At the GGA-PBEsol level, Nb4Pd [Fmmm, no. 69] shows a volume of 16.8 Å^3/atom.